Computed values

formula  case  method  remark  result
Ru(0001) whose terrace holds 8.9 O atoms per nm²  etch step *RuO2 + *O → RuO3(g) (the Ru is an adatom, and takes O from the terrace), 1.01 nm² surface cell  r2SCAN+rVV10  -  r(Ru-O) at the TS, bond formed 2.15 Å; Ru-O distance at the transition state, a bond that the reaction breaks, shorter of two 2.11 Å; r‡(Ru-O), longer of two cleaved bonds 2.38 Å; lower bound on ν‡, the imaginary frequency at the saddle point 186 cm⁻¹
a-Ta2O5 with a surface OH coverage of 4.7 per nm²  reaction RuCpEt(CO)2 → Ru(C5H5)Et(CO)* + CO (RuCpEt(CO)2 = dicarbonyl(cyclopentadienyl)(ethyl)ruthenium), 1.27 nm² supercell  r2SCAN+rVV10  one patch of a glass that a learned potential made; the saddle may be that of another motion; the slab has a lower form  dTS(Ru–O) of the bond formed in the reaction 2.23 Å; Ru–C separation at the saddle point for the bond that breaks 3.31 Å; lower bound on the magnitude of the imaginary vibrational frequency at the transition state 80 cm⁻¹
molybdenum (110) surface with an ordered (2×1) oxygen adlayer in three-fold hollows at half-monolayer coverage  reaction RuO4 → RuO3* + O*, 1.12 nm² supercell  r2SCAN+rVV10  other bonds change too  Ru–O separation at the saddle point for the bond that breaks 2.67 Å; lower bound on the magnitude of the imaginary vibrational frequency at the transition state 48 cm⁻¹; ZPE correction to the transition-state energy, relative to the separated reactants -0.02 eV
amorphous WO3 with an OH density of 4.1 nm⁻², as a model of native W oxide  reaction RuCpEt(CO)2 → Ru(C5H5)Et(CO)* + CO (RuCpEt(CO)2 = dicarbonyl(cyclopentadienyl)(ethyl)ruthenium), 1.46 nm² supercell  r2SCAN+rVV10  may be too low, as electrons probably enter the slab's coarsely sampled conduction band; one patch of a glass that a learned potential made  dTS(Ru–O) of the bond formed in the reaction 2.25 Å; Ru–C separation at the saddle point for the bond that breaks 2.27 Å; lower bound on the magnitude of the imaginary vibrational frequency at the transition state 99 cm⁻¹
amorphous TiO2 with 4.1 OH per nm²  reaction Ru(chd)(CO)3 → Ru(chd)(CO)2* + CO (Ru(chd)(CO)3 = tricarbonyl(1,3-cyclohexadiene)ruthenium), 1.46 nm² cell  r2SCAN+rVV10  one patch of a glass that a learned potential made  dTS(Ru–O) of the bond formed in the reaction 2.65 Å; Ru–C separation at the saddle point for the bond that breaks 2.81 Å; lower bound on the magnitude of the imaginary vibrational frequency at the transition state 111 cm⁻¹
bare TiN(100)  reaction RuO4 → RuO3* + O* (dissociative adsorption), 1.16 nm² cell  r2SCAN+rVV10  other bonds change too; the saddle covers only a later part of the step  R(Ru-O) in the transition-state geometry, bond broken 2.87 Å; lower bound on the imaginary vibrational wavenumber of the transition state 157 cm⁻¹
a-InGaZnO4 with a surface OH coverage of 6.9 per nm²  reaction Ru(tmm)(CO)3 → Ru(tmm)(CO)2* + CO (Ru(tmm)(CO)3 = tricarbonyl(trimethylenemethane)ruthenium), 1.16 nm² supercell  r2SCAN+rVV10  one patch of a glass that a learned potential made; the slab has a lower form  dTS(Ru–O) of the bond formed in the reaction 2.67 Å; Ru–C separation at the saddle point for the bond that breaks 2.73 Å; lower bound on the magnitude of the imaginary vibrational frequency at the transition state 165 cm⁻¹